Simulation summary

Hf₅TiFe₄Ni₂ (I4/mmm); DFT-LDA; calculated electronic band gap 0.00 eV